DFT results

r2SCAN with HSE06 band edges predicts that an O vacancy (V(O)) in beta-MgSO4 (Wyckoff 8d, x = 0.12, y = 0.07, z = 0.34, optimal growth conditions for forming this defect) (remark: further charges may be stable) has a defect formation energy of the +2 charge state for EF at the valence band edge of -3.04 eV, a defect formation energy of the +1 charge state for EF at the valence band edge of -0.95 eV and a defect formation energy of the 0 charge state for EF at the valence band edge of 0.78 eV.
r2SCAN with HSE06 band edges gives S-site N (N(S)) in Er3CuSnS7 (P63, no. 173) (2b site at fractional coordinates 1/3, 2/3, 0.82, optimal growth conditions for forming this defect) (remark: further charges may be stable) a defect formation energy of the 0 charge state for EF at the valence band edge of 2.72 eV and a defect formation energy of the -1 charge state for EF at the valence band edge of 3.54 eV.
r2SCAN with HSE06 band edges gives a S vacancy (V(S)) in Cu2S (P43212, no. 96) (defect formation energy minimized over growth conditions) a defect formation energy of the 0 charge state for EF at the valence band edge of 1.23 eV, a defect formation energy of the -1 charge state for EF at the valence band edge of 2.85 eV and a defect formation energy of the -2 charge state for EF at the valence band edge of 4.76 eV.
r2SCAN with HSE06 band edges gives Li at an interstitial site (Li(i)) in type-II clathrate Ge (defect formation energy minimized over growth conditions) a defect formation energy of the +1 charge state for EF at the valence band edge of -0.70 eV and a defect formation energy of the 0 charge state for EF at the valence band edge of 0.70 eV.
r2SCAN with HSE06 band edges gives Hf on Y's site in YCoO3 (Pnma) (in equilibrium with the phases into which the crystal would decompose) a defect formation energy of the +1 charge state for EF at the valence band edge of -1.38 eV.
r2SCAN+rVV10 with HSE06 band edges gives W-site Re (Re(W)) in WMoS4 (P-3m1, no. 164) (defect formation energy minimized over growth conditions) (remark: further charges may be stable) a defect formation energy of the +1 charge state for EF at the valence band edge of 0.02 eV and a defect formation energy of the -1 charge state for EF at the valence band edge of 2.39 eV.
r2SCAN with HSE06 band edges gives substitutional Al (Al(Si)) in lonsdaleite Si (defect formation energy minimized over growth conditions) a defect formation energy of the 0 charge state for EF at the valence band edge of 1.05 eV and a defect formation energy of the -1 charge state for EF at the valence band edge of 1.09 eV.
r2SCAN with HSE06 band edges predicts that H at an interstitial site (H(i)) in matlockite-type NdOCl (defect formation energy minimized over growth conditions) has a defect formation energy of the +1 charge state for EF at the valence band edge of -1.58 eV, a defect formation energy of the 0 charge state for EF at the valence band edge of 3.35 eV and a defect formation energy of the -1 charge state for EF at the valence band edge of 6.55 eV.